DFT results

interstitial carbon near the 4H-SiC(112̄0)/SiO₂ interface (1.3 Å into the amorphous SiO2 from interface 2, bonded to 1 C + 1 H + 1 O + 1 Si at charge +2, bonded to 1 O + 2 Si at charge -2) was studied in r2SCAN (remark: one site in one model; a metastable level in HSE06; the defect moves or rebonds away from this site; the same calculation in HSE06 missed its lab check), where its +2/+1 trap level above the valence band edge of 4H-SiC equals 0.74 eV.